Computed values

Formula & Space group & Functional & Remark & Result & expt. \\
\hline
Al1 In1 O6 Zn3 & R3m & r2SCAN meta-GGA & - & clamped-ion dielectric permittivity ε(∞) 3.86; lattice contribution to the permittivity ε$_{latt}$ 5.66; RI 1.96; birefringence magnitude 0.022; sub-gap reflectivity R 0.106; α$_{e}$ 14.7 Å³ per formula unit & - \\
Co1 Ge2 O6 Sr1 & C2/c & r2SCAN+U and HSE06 & - & clamped-ion dielectric permittivity ε(∞) 3.34; lattice contribution to the permittivity ε$_{latt}$ 6.20; RI 1.83; birefringence magnitude 0.038; sub-gap reflectivity R 0.086; α$_{e}$ 13.2 Å³ per formula unit & - \\
In2 O5 Zn2 & P6$_{3}$/mmc & HSE06 hybrid DFT & - & clamped-ion dielectric permittivity ε(∞) 3.95; RI 1.99; birefringence magnitude 0.040; sub-gap reflectivity R 0.109; α$_{e}$ 13.7 Å³ per formula unit & In2 O5 Zn2 (phase not stated): refractive index = 2.4 (film, approximate value) \\
HfMoO4 & I41/amd & HSE06 hybrid DFT & - & clamped-ion dielectric permittivity ε(∞) 5.61; RI 2.37; birefringence magnitude 0.029; sub-gap reflectivity R 0.165; α$_{e}$ 9.05 Å³ per formula unit & - \\
LiTiP2O7 & P21 & r2SCAN+U and HSE06 & - & clamped-ion dielectric permittivity ε(∞) 2.69; lattice contribution to the permittivity ε$_{latt}$ 4.10; RI 1.64; birefringence magnitude 0.046; sub-gap reflectivity R 0.059; α$_{e}$ 11.5 Å³ per formula unit & - \\
Ba1 Ca2 P2 & P$\bar{3}$m1 & r2SCAN and r2SCAN+rVV10 & - & clamped-ion dielectric permittivity ε(∞) 6.10; lattice contribution to the permittivity ε$_{latt}$ 7.73; RI 2.47; birefringence magnitude 0.049; sub-gap reflectivity R 0.179; α$_{e}$ 23.0 Å³ per formula unit & - \\
Ni1 O6 Pt1 Sr3 & R$\bar{3}$c & HSE06 hybrid DFT & - & clamped-ion dielectric permittivity ε(∞) 4.18; RI 2.04; birefringence magnitude 0.160; sub-gap reflectivity R 0.118; α$_{e}$ 18.3 Å³ per formula unit & - \\
ScGaTeO6 & P-31c & HSE06 hybrid DFT & - & clamped-ion dielectric permittivity ε(∞) 3.78; RI 1.94; birefringence magnitude 0.078; sub-gap reflectivity R 0.103; α$_{e}$ 11.5 Å³ per formula unit & - \\
Cu1 Lu1 O3 & Pnma & r2SCAN meta-GGA & - & clamped-ion dielectric permittivity ε(∞) 9.95; lattice contribution to the permittivity ε$_{latt}$ 7.75; RI 3.15; birefringence magnitude 0.309; sub-gap reflectivity R 0.269; α$_{e}$ 9.66 Å³ per formula unit & - \\
Be1 Se2 Zn1 & Cm & HSE06 hybrid DFT & - & clamped-ion dielectric permittivity ε(∞) 5.83; RI 2.41; birefringence magnitude 0.021; sub-gap reflectivity R 0.172; α$_{e}$ 11.7 Å³ per formula unit & - \\
RbCr5S8 & C2/m & HSE06 hybrid DFT & - & clamped-ion dielectric permittivity ε(∞) 7.63; RI 2.76; birefringence magnitude 0.331; sub-gap reflectivity R 0.219; α$_{e}$ 43.6 Å³ per formula unit & - \\
Ca2 Se4 Sr1 Zn1 & Cmcm & r2SCAN and r2SCAN+rVV10 & has imaginary modes & clamped-ion dielectric permittivity ε(∞) 5.37; RI 2.32; birefringence magnitude 0.040; sub-gap reflectivity R 0.158; α$_{e}$ 29.4 Å³ per formula unit; highest polar longitudinal optical phonon frequency 267 1/cm & - \\